Relaxed structures from a DFT study of the aqueous cleavage of the Si-C bond of SiH-CH2 at a corner of the cage Si4(CH2)6, whose other corners bear H (a cluster model of SiC) by F⁻; 3 further explicit waters

They can include metastable forms and fragments. Learned potentials proposed many of the starting structures.

The reactants' complex (6 C, 1 F, 22 H, 3 O and 4 Si atoms, charge -1, singlet), relaxed in B3LYP-D4 in a continuum of water:
36
pbc="F F F"
C -0.369 0.756 -1.18
Si 0.261 -0.795 -2.035
C -0.111 -2.276 -0.941
Si 0.691 -2.096 0.749
C 0.057 -0.521 1.555
Si 0.44 0.984 0.499
C 2.3 1.093 0.26
Si 2.972 -0.455 -0.567
C 2.125 -0.656 -2.232
C 2.549 -1.937 0.508
F -3.717 1.694 1.117
O -2.247 2.077 3.214
O -2.892 3.353 -0.695
O -3.645 -0.755 0.289
H -0.166 1.637 -1.814
H -1.463 0.681 -1.053
H -0.393 -0.954 -3.368
H 0.263 -3.195 -1.428
H -1.204 -2.389 -0.826
H 0.377 -3.28 1.603
H -1.034 -0.596 1.708
H 0.522 -0.403 2.55
H -0.064 2.226 1.16
H 2.79 1.23 1.241
H 2.542 1.976 -0.357
H 4.452 -0.349 -0.746
H 2.366 0.209 -2.875
H 2.51 -1.561 -2.736
H 2.94 -2.858 0.039
H 3.041 -1.832 1.491
H -1.358 2.228 2.86
H -2.81 1.926 2.402
H -3.201 2.701 -0.004
H -2.159 2.905 -1.143
H -2.71 -0.958 0.147
H -3.654 0.191 0.608

The products' complex (6 C, 1 F, 22 H, 3 O and 4 Si atoms, charge -1, singlet), relaxed in B3LYP-D4 in a continuum of water:
36
pbc="F F F"
C 1.503 0.578 -0.434
Si 1.66 -0.251 1.242
C 1.673 -2.107 0.991
Si 0.252 -2.828 -0.005
C -0.066 -1.784 -1.534
Si -0.093 0.069 -1.273
C -1.538 0.644 -0.212
Si -1.48 0.268 1.606
C 0.232 0.332 2.324
C 0.589 -4.611 -0.465
F -2.372 1.421 2.373
O -0.494 3.682 -2.919
O -1.704 4.42 -0.761
O -0.074 3.994 1.19
H 1.536 1.675 -0.319
H 2.359 0.286 -1.068
H 2.929 0.159 1.913
H 1.727 -2.62 1.967
H 2.609 -2.35 0.453
H -0.973 -2.783 0.844
H -1.007 -2.115 -2.009
H 0.746 -1.996 -2.254
H -0.221 0.743 -2.602
H -1.55 1.746 -0.302
H -2.489 0.279 -0.637
H -2.181 -0.99 1.942
H 0.249 -0.195 3.293
H 0.439 1.398 2.538
H 1.491 -4.68 -1.095
H 0.751 -5.228 0.435
H -0.995 3.939 -2.058
H -0.41 2.718 -2.884
H -2.519 3.913 -0.637
H -0.256 -5.04 -1.029
H -0.734 4.13 0.413
H 0.409 3.184 0.971

An intermediate (6 C, 1 F, 22 H, 3 O and 4 Si atoms, charge -1, singlet), relaxed in B3LYP-D4 in a continuum of water:
36
pbc="F F F"
C 0.511 1.089 -3.038
Si -0.127 -0.555 -2.381
C -1.802 -0.269 -1.584
Si -1.601 0.944 -0.158
C -1.082 2.59 -0.909
Si 0.615 2.395 -1.687
C 1.821 1.86 -0.361
Si 1.559 0.06 0.215
C 1.05 -1.23 -1.095
C -0.264 0.336 0.979
F 3.4 -0.29 -0.24
O -1.725 -3.294 1.058
O -1.331 -2.388 3.644
O 1.122 -1.163 3.854
H -0.157 1.448 -3.842
H 1.511 0.943 -3.485
H -0.259 -1.52 -3.521
H -2.522 0.127 -2.322
H -2.2 -1.23 -1.212
H -2.923 1.114 0.535
H -1.034 3.366 -0.123
H -1.822 2.919 -1.66
H 1.055 3.693 -2.294
H 1.665 2.528 0.506
H 2.852 2.019 -0.714
H 2.083 -0.391 1.566
H 1.933 -1.658 -1.594
H 0.533 -2.062 -0.581
H -0.159 1.043 1.825
H -0.583 -0.627 1.419
H -1.396 -2.601 0.466
H -1.573 -2.936 1.964
H -0.452 -1.941 3.719
H -1.977 -1.698 3.857
H 1.466 -0.878 2.98
H 1.812 -1.742 4.213

A reactant or product on its own (6 C, 16 H and 4 Si atoms, singlet), relaxed in B3LYP-D4 in a continuum of water:
26
pbc="F F F"
C 1.65 1.348 0.341
Si 1.337 -0.218 1.332
C 1.343 -1.682 0.155
Si 0.029 -1.492 -1.175
C 0.363 0.094 -2.125
Si 0.34 1.588 -0.985
C -1.344 1.682 -0.155
Si -1.705 0.122 0.829
C -0.362 -0.094 2.126
C -1.65 -1.349 -0.341
H 1.652 2.22 1.019
H 2.647 1.293 -0.132
H 2.388 -0.388 2.381
H 1.162 -2.613 0.723
H 2.337 -1.771 -0.319
H 0.051 -2.666 -2.099
H -0.401 0.22 -2.914
H 1.347 0.025 -2.624
H 0.607 2.837 -1.76
H -2.126 1.824 -0.922
H -1.375 2.558 0.517
H -3.047 0.218 1.48
H -0.562 -1.007 2.715
H -0.383 0.763 2.823
H -2.435 -1.237 -1.11
H -1.863 -2.276 0.221

A reactant or product on its own (6 C, 1 F, 17 H and 4 Si atoms, singlet), relaxed in B3LYP-D4 in a continuum of water:
28
pbc="F F F"
C 1.948 2.542 -1.718
Si 0.794 1.262 -0.988
C 1.597 -0.437 -0.982
Si 0.774 -1.759 0.059
C -0.92 -2.27 -0.593
Si -2.302 -1.04 -0.439
F -3.718 -1.883 -0.453
C -2.243 -0.083 1.15
Si -0.545 0.425 1.794
C 0.271 1.749 0.751
C 0.551 -1.098 1.8
H 1.472 3.536 -1.745
H 2.867 2.619 -1.112
H 2.239 2.273 -2.747
H -0.43 1.192 -1.836
H 1.707 -0.788 -2.024
H 2.621 -0.313 -0.581
H 1.636 -2.978 0.067
H -0.839 -2.615 -1.639
H -1.215 -3.149 0.011
H -2.411 -0.162 -1.624
H -2.906 0.797 1.083
H -2.668 -0.745 1.929
H -0.73 0.944 3.181
H -0.378 2.641 0.697
H 1.185 2.057 1.292
H 1.538 -0.839 2.224
H 0.105 -1.877 2.442
